Calculated properties

Hf,C-codoped wurtzite Al₀.₇₅Sc₀.₂₅N with 4.17% of the cation sites occupied by Hf and 4.17% of the anion sites by C, stress-free, one quasi-random Al34Sc12Hf2C2N46 cell, uniform polarization reversal through the layered hexagonal structure by r2SCAN+rVV10 (remark: not checked against measurements) => energy barrier for polarization reversal 105.8 meV per formula unit, energy of the switched state relative to the initial state, with the dopant sites unchanged 1.7 meV per formula unit, spontaneous polarisation along c, taken as half the switched charge 110.2 μC/cm²
cubic tungsten mononitride (Pm-3m, no. 221), C bound to the N vacancy, C next to 4 W by r²SCAN (remark: not checked against measurements) => interstitial C–vacancy binding energy without zero-point correction (positive = attractive) 1.09 eV, ZPE-corrected binding energy of interstitial carbon to the vacancy (positive for attraction) 1.09 eV
O dangling bond (backed by one Si) with added F near the interface of SiO2 on Si0.75Ge0.25(001) strained to Si, 5.4 Å into the amorphous SiO2 from interface 1 by HSE06 (remark: one site in one model; the site was built around H, so may be tight; a lower structure may be missing; the passivant doesn't stay bonded at the defect; the defect moves or rebonds away from this site; not checked against measurements) => binding energy E_b referenced to an isolated F atom, positive for a bound state, with the defect charge unchanged at -1 2.34 eV, E_b vs. free F atom (E_F = E_V of Si₀.₇₅Ge₀.₂₅, positive when bound) 2.34 eV, F binding energy relative to the gas-phase atom (positive when bound, E_F midway between the VBM and CBM of Si₀.₇₅Ge₀.₂₅) 2.34 eV, E_b vs. free F atom (E_F = E_c of Si₀.₇₅Ge₀.₂₅, > 0 if bound) 2.34 eV
corundum (alumina), N incorporated on the O sublattice neighboring Mg incorporated on the Al sublattice, charge +1, spin 1/2, about C1 symmetry, nucleus: Al with 5 O at 1.85 to 1.97 Å and 1 N at 1.93 Å, 1.93 Å from the atom with the most spin by r2SCAN on HSE06 geometries => aluminum-27 nuclear quadrupole coupling eQV_zz/h -5.20 MHz, Voronoi spin population of the atom -0.005 electrons
gas-phase H₂O activation by RuCl₄ through oxidative addition to yield RuH(OH)Cl₄ by PBE0-D3(BJ)//ωB97X-D3(BJ) (ωB97X-V for some structures) (remark: the same calculation in ωB97M-V missed its lab check on transition metals' reaction enthalpies; a ground state's spin is unsure; a structure keeps a stray imaginary mode; spin-contaminated; a species has a lower, rearranged form; the path may end in a higher isomer of the product) => heat of reaction ΔH at 298 K 242.8 kJ mol⁻¹
glassy AlN, reaction Al-N + CH3OH → Al-OCH3 + H-N of one molecule with one Al-N bond, at one 1.87 Å bond picked as typical, with the attacked Al bonded to 4 N, and the leaving N to 3 Al at angles of 110° and 114° to the bond by rev-vdW-DF2 on r2SCAN+rVV10 geometries (remark: the same calculation in r2SCAN+rVV10 missed its lab check on reaction energies; a learned potential made the glass; other bonds change too; the search is unsure in glasses with a metal; the molecule splits at another bond first; the attacked bond doesn't fully break) => net reaction energy E_rxn (reference: molecule in vacuum and empty glass matrix, negative values favorable) 4.43 eV
stibnite antimony trisulfide, Ge incorporated on the S sublattice, on the 4c site with 3 Sb neighbours at a mean 2.75 Å by HSE06 => (+4/+2) thermodynamic transition level above the valence band edge 0.71 eV, (+4/+2) thermodynamic transition level below the conduction band edge 1.13 eV, (+2/0) thermodynamic transition level above the valence band edge 0.99 eV, (+2/0) thermodynamic transition level below the conduction band edge 0.85 eV, (0/-2) thermodynamic transition level above the valence band edge 1.27 eV, (0/-2) thermodynamic transition level below the conduction band edge 0.57 eV
one oxygen atom introduced into the amorphous Ru₄₆W₂₈N₂₆ structure, mean over cells, most stable site half filled in equilibrium with ideal triplet O2 gas by PBEsol on rescaled r2SCAN geometries (remark: not checked against measurements; a site's energy may be too low, if the glass itself settled; a most stable site has a host atom moved to another place, and a lower one may have been missed; the glass itself settled at a site, which makes this unsure; a learned potential made the glass) => gas pressure at 25 °C as log₁₀(p/bar) -67.2, gas pressure at 100 °C as log₁₀(p/bar) -51.8, gas pressure at 400 °C as log₁₀(p/bar) -24.5
Si-face 4H-SiC(0001) with 1 ML of H in on-top sites, F atom (in ClF, which has no bond to the surface; bonded to Cl) of reacted ClF3 (split into ClF (with no bond to the surface) and 2 × F (on Si)), coverage 1.02 per nm² by r2SCAN on r2SCAN+rVV10 geometries (remark: other products may be lower; less sure, as electrons probably drifted into a level that the hole pulls down; a charge-transfer final state, so the main line may lie higher) => Q_Bader of F (final state, incl. core-hole charge) 0.10 e, gain in QTAIM electron population of the adsorbate due to the core hole (exaggerates the charge transfer) 0.52
•N=Si2 center near the Si₃N₄ interface with polar GaN surfaces, 2.7 Å into the amorphous Si3N4 from interface 1, the Ga face, (0001), of GaN against Si3N4, total charge 0, reaction: N-H + H′2 → N-H′ + HH′ by r2SCAN+rVV10 + transition-state theory with a kT/h prefactor (remark: one path at one site in one model; only one step of a longer route, starting from an intermediate; not checked against measurements) => log10 of the ZPE-corrected forward rate constant in s⁻¹ at 125 °C -2.5, log10 of the ZPE-corrected forward rate constant in s⁻¹ at 400 °C 4.0, log10 of the backward rate constant in s⁻¹, including ZPE correction, at 125 °C -2.5, log10 of the backward rate constant in s⁻¹, including ZPE correction, at 400 °C 4.1
hexagonal vanadium aluminum carbide (P6₃/mmc, no. 194), vacancy-mediated migration of Fe, on Al's site, paired with a vacancy of Al by PBEsol on r2SCAN geometries (remark: not checked against measurements) => binding energy of the solute–vacancy pair (positive values mean binding) -0.07 eV
amorphous indium-zinc oxide (5:1 In:Zn), In atom (bonded to 5 O; 3.54 Å from the defect) at an O vacancy (charge 0; the missing O was bonded to 2 In and 1 Zn; nearest metals In at 1.2 Å, In at 2.1 Å, Zn at 2.2 Å, Zn at 3.1 Å and In at 3.4 Å) by LAK on r2SCAN geometries (remark: such values missed their lab check, which had only other elements; a learned potential made the glass) => ¹¹⁵In nuclear quadrupole coupling constant (C_Q) 178 MHz
rutile TiO2 (P42/mnm), Mo on Ti's site, charge +1, spin 1/2, about Cs symmetry, nucleus: O with 1 Mo at 1.96 Å and 2 Ti at 1.97 to 2.01 Å, 1.96 Å from the atom with the most spin, mean of 2 alike by PBEsol on HSE06 geometries (remark: its structure isn't quite that of the measured centre) => isotropic ¹⁷O HFCC 2.57 MHz, anisotropic ¹⁷O hyperfine coupling constant b (A∥ = a + 2b) -6.29 MHz, ¹⁷O quadrupolar coupling constant C_Q -1.33 MHz, Voronoi spin population of the atom 0.042 electrons
(0001)-oriented wurtzite Al₀.₆₇Sc₀.₃₃N between short-circuited iridium-terminated IrAl(001) electrodes, 8 cation planes thick, ordered alloy with zigzag chains of the rarer cation, CsCl-type IrAl strained to fit the film, abrupt single-domain model, polarized from bottom to top, with one N moved from the film's outermost layer into the electrode at the top interface, one per 83 Å², neutral cell by RPBE on r2SCAN+rVV10 geometries (remark: not checked against measurements; the electrode is strained by up to 5.7%) => energy cost of moving the N atom from the film into the electrode 2.76 eV
amorphous Si4O5N2, reaction Si-O + H2 → Si-H + H-O of one molecule with one Si-O bond, at one 1.65 Å bond picked as typical, with the attacked Si bonded to 2 O and 2 N, and the leaving O to 2 Si at an angle of 139° to the bond by PBE0-D3(BJ) on r2SCAN+rVV10 geometries (remark: the same calculation in r2SCAN+rVV10 missed its lab check on reaction energies; a learned potential made the glass) => net reaction energy E_rxn (reference: molecule in vacuum and empty glass matrix, negative values favorable) 1.88 eV
zinc blende indium phosphide (F-43m, no. 216), P-on-In antisite, net spin 0 μB at charge +2 and 1 μB at charge +1 by r²SCAN (remark: such barriers missed their lab check, and real ones can be far lower) => Marcus barrier height for electron trapping at the defect with charge +2 0.00 eV, hole capture barrier from Marcus theory (initial charge state +1) 0.10 eV
a-Si₃N₄ (NH₂ areal density = 4.3 nm⁻², NH areal density = 4.3 nm⁻²), etch step (*N)SiF3 + HF(g) → *NH + SiF4(g) (HF breaking the last Si-N back bond, with a neighbouring group of the surface as the proton's relay; once the site has reacted with 2 HF; the site also has a dative bond to *NH2), at the Si that starts bonded to F at 1.61, F at 1.61, F at 1.63, N at 1.73 and N at 2.15 Å, whose 1.73 Å bond breaks, 1.16 nm² cell by HSE06-D3(BJ)//r2SCAN+rVV10 (remark: not checked against measurements; one patch of a glass that a learned potential made; one site of one small amorphous model; the surface is metastable, as it has a lower form) => pre-reaction adsorption energy (negative = favorable) -0.84 eV
Tb-doped, O-deficient tetragonal HfO₂ (P42/nmc) with Tb on 6.25% of cation sites and compensating vacancies on 1.56% of O sites, stress-free, one quasi-random Hf30Tb2O63 cell by r2SCAN+rVV10 => mean BEC of Tb 4.02 e, mean BEC of Hf 5.25 e, mean BEC of O -2.63 e
gas-phase protolysis Ti(N(CH3)2)3Cp + HI → Ti(N(CH3)2)3I + CpH by PBE0-D3(BJ)//ωB97X-D3(BJ) (remark: the same calculation in ωB97M-V missed its lab check on activation energies; a far lower saddle may exist) => enthalpy of the singlet transition state relative to the separated reactants at 298 K 82.0 kJ mol⁻¹
a-InGaZnO₄ (cooling rate 270 K/ps), 18 O atoms (those within 4 Å of the defect) at an O vacancy with one H 3.0 Å away (charge -1; as H on metal; the missing O was bonded to 1 In, 1 Ga and 1 Zn; the metals nearest to the vacant site are Zn at 1.6 Å, In at 2.0 Å, Ga at 2.5 Å, Zn at 3.1 Å and Zn at 3.5 Å) by r²SCAN (remark: not checked against measurements; a learned potential made the glass; it may ionize in a larger cell; metals trap two of the electrons, and in HSE06 such forms are almost never as stable as charge +1; includes a lasting rearrangement of the glass; without the cell's charged background, about 0.2 eV higher per unit of positive charge) => average initial-state O 1s BE shift vs. the same atoms in the defect-free cell 0.05 eV
amorphous indium-zinc oxide (1:5 In:Zn), O atom (bonded to 5 Zn; to 4 Zn without the defect; 3.59 Å from the defect) at interstitial H (charge +1; as a hydroxyl; nearest metals Zn at 2.4 Å, Zn at 2.4 Å, Zn at 2.5 Å, Zn at 2.8 Å and Zn at 2.8 Å) by r²SCAN (remark: such values missed their lab check; a learned potential made the glass; the sign means little, as η is near 1) => ¹⁷O quadrupolar coupling constant C_Q -2.65 MHz, η_Q 0.97
Cl-decorated O vacancy near the interface of amorphous HfO₂ on amorphous SiO₂, 5.5 Å into the amorphous HfO2 from interface 1 by HSE06 (remark: one site in one model) => net spin magnetic moment in charge state +1 0.00 μ_B, nearest-neighbor distance of the Cl atom, to Hf, charge state +1 2.525 Å, IAO charge of the Cl atom, charge state +1 -0.17 e
alpha-quartz silica, Ir incorporated on the Si sublattice, charge -2, spin 1/2, about C1 symmetry, nucleus: Ir with 4 O at 1.98 to 2.05 Å, part of the defect and with the most spin by DD-PBE0 on HSE06 geometries => Voronoi spin population of the atom 0.827 electrons
amorphous SiO2 with one OH group to six Si (modelled as Si36O75H6), reaction Si-OH + HBr → Si-Br + H2O of one molecule with one Si-OH bond, at one 1.61 Å bond picked as typical, with the attacked Si bonded to 4 O, and the leaving O to 1 H and 1 Si at an angle of 125° to the bond by transition-state theory on r2SCAN+rVV10 (remark: not checked against measurements; the glass is a bond-switching model; rough, as the saddle's unstable mode wasn't resolved; a higher saddle may lie on the way; no tunnelling or back reaction) => lg A at 900 °C (prefactor A in s⁻¹, incl. ZPVE contribution) 11.4
amorphous Ga-Zn oxide (Ga:Zn = 1:2), O atom (bonded to 1 Ga and 3 Zn at 1.84 to 2.09 Å) (the lower in coupling of 2 such), defect-free, quenched sample 5 by HSE06 on r2SCAN geometries (remark: such values missed their lab check; a learned potential made the glass) => ¹⁷O quadrupolar coupling constant C_Q -2.96 MHz
SiBr₃N(CH₃)₂* → N(CH₃)₂* + SiBr₃* on the Si-terminated HfSi(210) surface (b < c < a) by harmonic transition-state theory on RPBE//rev-vdW-DF2 (remark: the path may rise further; a lower path, on which other bonds change too, may exist; only an estimate, as no saddle converged) => log10 k_b (s⁻¹ per site, unit coverages) at 300 °C -8.6, log10 of the reactive sticking coefficient at 300 °C -15.7
bare Cu(111), C atom (bonded to 3 H and In; one of 2 alike) of intact adsorbed (3-dimethylaminopropyl)dimethylindium, coverage 1.14 per nm² by RPBE ΔSCF on r2SCAN+rVV10 geometries (remark: its lab check passed, but had no case like this; partly dissociated, with a bond stretched by over 18%; at best metastable, as a reacted form is lower) => C 1s binding energy (referenced to the Fermi level, calibrated to one measured line) 282.79 eV
cubic Zr₃Al (Pm-3m, no. 221), Al vacancy neighboring the N interstitial by r2SCAN + defect scattering theory (remark: not checked against measurements; probably only metastable against splitting into two defects) => Δρ_0/c in the dilute limit 19.3 μΩ cm per at.%
Ta diffusion along the Rh(111)/O-terminated α-quartz SiO₂(0001) coincidence interface, matched at 13:4 surface cells, rotated by 13.9°, SiO2 strained by -1.5% and -1.5% by RPBE (remark: the same calculation in r2SCAN missed its lab check; an idealized interface; metastable, as the host can rebuild around the defect) => Ta interstitial(cy) migration barrier along [-101] 1.83 eV, Ta interstitial(cy) migration barrier along [1-21] 1.83 eV
amorphous indium-zinc oxide (1:2 In:Zn), metal atom (of those within 4 Å) whose 1s level changes most at an O vacancy (charge +2) by r2SCAN ΔSCF (remark: not checked against measurements; a learned potential made the glass; without the cell's charged background, about 0.2 eV higher per unit of positive charge; some sites aren't minima in HSE06; some sites include a lasting rearrangement of the glass) => ΔE_B(In 3d) relative to the In average in the defect-free film (mean of 9 sites where the atom is In) 0.30 eV, minimum In 3d core-level binding-energy shift over 9 In sites (relative to the In mean in the defect-free film) -0.06 eV, E_b(In 3d, highest of 9 In sites) − E_b(In 3d, defect-free film mean) 0.55 eV
BAs (F-43m) at a substitutional Ge doping level of 5.7×10²⁰ cm⁻³ (B-site dopant fraction x = 1.56%), periodic array of neutral dopants, at the undoped r2SCAN lattice, no spin-orbit coupling by LAK on r2SCAN geometries (remark: the same calculation in HSE06 missed its lab check) => computed band gap change of the undoped host at the same electron concentration in a jellium background -0.004 eV, m*_opt (undoped host + jellium, same electron concentration) 0.335 m0, bare plasma frequency ω_p of the dopant-free host with equally many electrons in jellium 1.53 eV
bimolecular gas-phase exchange ScH₂Br + AlH₃ → ScH₃ + AlH₂Br by collision-limit rate theory on PW6B95-D3(BJ)//ωB97X-D3(BJ) (remark: not checked against measurements; no saddle was found, and the real rate may be far lower; the pair may be trapped as a complex) => upper limit to log₁₀ k at 100 °C (high-pressure limit, k in cm³ molecule⁻¹ s⁻¹) -19.5, upper limit to log₁₀ k at 200 °C (high-pressure limit, k in cm³ molecule⁻¹ s⁻¹) -17.4, upper limit to log₁₀ k at 300 °C (high-pressure limit, k in cm³ molecule⁻¹ s⁻¹) -15.9, upper limit to log₁₀ k at 400 °C (high-pressure limit, k in cm³ molecule⁻¹ s⁻¹) -14.9